Computed values

Formula; Symmetry; Method; Result
rhombohedral MnAu6Zn12 intermetallic; R-3; r2SCAN; "manganese 3d density of states at the Fermi energy per eV per manganese atom 0.48; gold 5d density of states at the Fermi energy per eV per gold atom 0.049; zinc 3d density of states at the Fermi energy per eV per zinc atom 0.005"
LiSr3Cd; Cmcm; r2SCAN; "strontium 4d density of states at the Fermi energy per eV per strontium atom 1.20; cadmium 4d density of states at the Fermi energy per eV per cadmium atom 0.007"